crystal	symmetry	theory	result
BaRh2Sn	P6_3/mmc, No. 194	r²SCAN	unscreened plasma frequency 4.12 eV; rms electron group velocity at E_F 4.92 ×10⁵ m/s; figure of merit ρ_0λ 15.6 ×10⁻¹⁶ Ω m²; ω_p,min 1.40 eV; Drude plasma energy (maximum over directions) 4.94 eV; ρλ product along the best axis 11.1 ×10⁻¹⁶ Ω m²
Li2NiSi3	P6_3/mmc, No. 194	r²SCAN	unscreened plasma frequency 3.17 eV; rms electron group velocity at E_F 6.02 ×10⁵ m/s; figure of merit ρ_0λ 31.4 ×10⁻¹⁶ Ω m²; ω_p,min 2.89 eV; Drude plasma energy (maximum over directions) 3.30 eV; ρλ product along the best axis 30.2 ×10⁻¹⁶ Ω m²
CaNi8In3	R3m, No. 160	r²SCAN	unscreened plasma frequency 2.63 eV; rms electron group velocity at E_F 2.11 ×10⁵ m/s; figure of merit ρ_0λ 16.0 ×10⁻¹⁶ Ω m²; ω_p,min 1.34 eV; Drude plasma energy (maximum over directions) 3.08 eV; ρλ product along the best axis 11.9 ×10⁻¹⁶ Ω m²
Pd6Au5In	Immm	r²SCAN	unscreened plasma frequency 5.75 eV; rms electron group velocity at E_F 8.65 ×10⁵ m/s; figure of merit ρ_0λ 13.4 ×10⁻¹⁶ Ω m²; ω_p,min 5.40 eV; Drude plasma energy (maximum over directions) 6.03 eV; ρλ product along the best axis 12.4 ×10⁻¹⁶ Ω m²
V5Al8	Cm, No. 8	r²SCAN	unscreened plasma frequency 1.40 eV; rms electron group velocity at E_F 1.61 ×10⁵ m/s; figure of merit ρ_0λ 45.2 ×10⁻¹⁶ Ω m²; ω_p,min 1.19 eV; Drude plasma energy (maximum over directions) 1.58 eV; ρλ product along the best axis 36.3 ×10⁻¹⁶ Ω m²
MnFeAl2	I4/mmm, No. 139	r²SCAN	unscreened plasma frequency 3.12 eV; rms electron group velocity at E_F 3.24 ×10⁵ m/s; figure of merit ρ_0λ 17.4 ×10⁻¹⁶ Ω m²; ω_p,min 3.07 eV; Drude plasma energy (maximum over directions) 3.23 eV; ρλ product along the best axis 17.4 ×10⁻¹⁶ Ω m²
ordered Zn2Ga0.5Al2.5	C2/m, No. 12	r²SCAN	unscreened plasma frequency 10.58 eV; rms electron group velocity at E_F 13.5 ×10⁵ m/s; figure of merit ρ_0λ 6.32 ×10⁻¹⁶ Ω m²; ω_p,min 9.25 eV; Drude plasma energy (maximum over directions) 11.35 eV; ρλ product along the best axis 5.63 ×10⁻¹⁶ Ω m²
Ni3Cu2Al3	P-1	r²SCAN	unscreened plasma frequency 4.26 eV; rms electron group velocity at E_F 4.53 ×10⁵ m/s; figure of merit ρ_0λ 13.0 ×10⁻¹⁶ Ω m²; ω_p,min 3.85 eV; Drude plasma energy (maximum over directions) 4.60 eV; ρλ product along the best axis 11.6 ×10⁻¹⁶ Ω m²
Ag5ZnAl6	C2/m, No. 12	r²SCAN	unscreened plasma frequency 7.18 eV; rms electron group velocity at E_F 10.2 ×10⁵ m/s; figure of merit ρ_0λ 10.3 ×10⁻¹⁶ Ω m²; ω_p,min 6.13 eV; Drude plasma energy (maximum over directions) 7.84 eV; ρλ product along the best axis 8.56 ×10⁻¹⁶ Ω m²
Sr2CaMg3Sn4	P-4m2, No. 115	r²SCAN	unscreened plasma frequency 3.70 eV; rms electron group velocity at E_F 7.36 ×10⁵ m/s; figure of merit ρ_0λ 35.6 ×10⁻¹⁶ Ω m²; ω_p,min 0.56 eV; Drude plasma energy (maximum over directions) 4.51 eV; ρλ product along the best axis 24.4 ×10⁻¹⁶ Ω m²
SrZn2Sn2	P4/nmm, No. 129	r²SCAN	unscreened plasma frequency 4.99 eV; rms electron group velocity at E_F 10.8 ×10⁵ m/s; figure of merit ρ_0λ 23.1 ×10⁻¹⁶ Ω m²; ω_p,min 1.63 eV; Drude plasma energy (maximum over directions) 6.01 eV; ρλ product along the best axis 16.3 ×10⁻¹⁶ Ω m²
YZrTe3	C2/m, No. 12	r2SCAN+rVV10	unscreened plasma frequency 2.82 eV; rms electron group velocity at E_F 4.36 ×10⁵ m/s; figure of merit ρ_0λ 27.9 ×10⁻¹⁶ Ω m²; ω_p,min 2.11 eV; Drude plasma energy (maximum over directions) 3.19 eV; ρλ product along the best axis 21.3 ×10⁻¹⁶ Ω m²
ScMn2Pd5	I4/mmm, No. 139	r²SCAN	unscreened plasma frequency 3.71 eV; rms electron group velocity at E_F 4.96 ×10⁵ m/s; figure of merit ρ_0λ 20.9 ×10⁻¹⁶ Ω m²; ω_p,min 3.67 eV; Drude plasma energy (maximum over directions) 3.73 eV; ρλ product along the best axis 19.9 ×10⁻¹⁶ Ω m²
MgZrRh2	Fm-3m, No. 225	r²SCAN	unscreened plasma frequency 3.38 eV; rms electron group velocity at E_F 5.28 ×10⁵ m/s; figure of merit ρ_0λ 24.8 ×10⁻¹⁶ Ω m²
ZrTiSnC	P-3m1, No. 164	r²SCAN	unscreened plasma frequency 4.03 eV; rms electron group velocity at E_F 4.91 ×10⁵ m/s; figure of merit ρ_0λ 17.5 ×10⁻¹⁶ Ω m²; ω_p,min 2.11 eV; Drude plasma energy (maximum over directions) 4.70 eV; ρλ product along the best axis 13.0 ×10⁻¹⁶ Ω m²
HfRh	Pm-3m, No. 221	r²SCAN	unscreened plasma frequency 7.14 eV; rms electron group velocity at E_F 6.22 ×10⁵ m/s; figure of merit ρ_0λ 6.24 ×10⁻¹⁶ Ω m²